First-principles data

a-Si₀.₅₆B₀.₂₄Sr₀.₂O₁.₆₈ by r2SCAN (remark: a learned potential made the glass) => static relative permittivity 5.815
a-Sn₀.₆₉Zn₀.₃₁Ox by r2SCAN (remark: a learned potential made the glass) => static relative permittivity 14.436
amorphous Hf77Si9Zr9Ta5 oxide by r2SCAN (remark: a learned potential made the glass) => static relative permittivity 18.807
amorphous Si88Al12 oxynitride with 11% N by r2SCAN (remark: a learned potential made the glass) => static relative permittivity 4.672
amorphous hafnium yttrium zirconium oxynitride (Y/(Hf+Y+Zr) = 0.34, Zr/(Hf+Y+Zr) = 0.31, N/(N+O) = 0.34) by r2SCAN (remark: a learned potential made the glass) => static relative permittivity 23.087
amorphous silicon boron oxynitride (B/(Si+B) = 0.08, N/(N+O) = 0.89) by r2SCAN (remark: a learned potential made the glass) => static relative permittivity 8.001
amorphous Al58Si22Sr20 oxide by r2SCAN (remark: a learned potential made the glass) => static relative permittivity 7.828
a-In₀.₈₁Ge₀.₁Mg₀.₀₉O₁.₅ by r2SCAN (remark: a learned potential made the glass) => static relative permittivity 15.070